First-principles data

| Formula | System | Method | Remark | Result |
|---|---|---|---|---|
| Ge(100)-(2×1) surface with all dimers doubly occupied by Cl (one per dimer atom) | recoil ejection of Cl from the surface, 1.28 nm² slab at 0 K, outermost Cl with 1 bond to substrate Ge, launched at 4.043 eV along the outward normal, single run | r2SCAN molecular dynamics | - | F_restoring on Cl at t = 13.19 fs 2.43 eV/Å; F_restoring on Cl at t = 25.24 fs 2.05 eV/Å; F_restoring on Cl at t = 43.66 fs 1.47 eV/Å; F_restoring on Cl at t = 68.14 fs 0.65 eV/Å; F_restoring on Cl at t = 99.4 fs 0.27 eV/Å |
| β-Si3N4(0001) with 6.0 NH2 and 6.0 NH per nm², then modified (NH2 replaced by Cl: 0.7 per nm²) | recoil ejection of Cl from the surface, Cl coordinated to 1 Si of the surface and sitting 0.48 Å below the top atom, one run after a 6.45 eV kick straight out along the normal, lateral cell area 1.50 nm², 0 K | r2SCAN molecular dynamics | the fragment may still share charge with the slab where its flight was stopped | F_restoring on Cl at t = 8.8 fs 2.14 eV/Å; F_restoring on Cl at t = 19.3 fs 1.84 eV/Å; F_restoring on Cl at t = 29.8 fs 1.34 eV/Å; F_restoring on Cl at t = 40.3 fs 0.95 eV/Å; F_restoring on Cl at t = 52.3 fs 0.65 eV/Å |
| Cl-modified W(110) (3.5 Cl nm⁻² added to the bare surface) | recoil ejection of Cl from the surface, single trajectory, topmost Cl bonded to 3 W atoms of the slab and given 4.479 eV of kinetic energy along the outward normal, 0.85 nm² supercell, T = 0 K | r2SCAN molecular dynamics | - | F_restoring on Cl at t = 10.5 fs 1.94 eV/Å; F_restoring on Cl at t = 23.09 fs 1.91 eV/Å; F_restoring on Cl at t = 38.09 fs 1.44 eV/Å; F_restoring on Cl at t = 53.08 fs 1.04 eV/Å; F_restoring on Cl at t = 74.73 fs 0.59 eV/Å; F_restoring on Cl at t = 100.21 fs 0.39 eV/Å |
| Si0.5Ge0.5(100)(2×1) with one H at each end of every dimer, after taking up 0.8 × 10¹⁴ HCl/cm² | recoil ejection of Cl from the surface, 1.22 nm² slab at 0 K, outermost Cl with 1 bond to substrate Si, launched at 4.99 eV along the outward normal, single run | r2SCAN molecular dynamics | - | F_restoring on Cl at t = 10.19 fs 2.48 eV/Å; F_restoring on Cl at t = 22.48 fs 2.22 eV/Å; F_restoring on Cl at t = 35.68 fs 1.79 eV/Å; F_restoring on Cl at t = 53.28 fs 1.11 eV/Å; F_restoring on Cl at t = 77.48 fs 0.42 eV/Å |